Computed values

[r2SCAN meta-GGA] BaSrZr₂O₆ [Pmm2], -0.5% uniaxial strain along [010] (remark: doubtful): hole mass (harmonic mean over directions) = 1.406 m_e
[WC] L12 FePd3 [Pm-3m]: volume = 14.1 Å³ per atom
[r2SCAN meta-GGA] W3Cu [Cmmm], at 4.5 GPa: density of states within about 0.2 eV of the Fermi level = 0.598 states/eV per atom, mean Fermi velocity = 5.080 10⁵ m/s
[DFT (PBE)] WO₃ [Cmcm], +0.8% biaxial strain in the (010) plane: mean electron mass = 0.37 electron masses [lab value: unstrained WO3 (P21/c): electron mass = 0.9 m_e (298 K, approximate value)]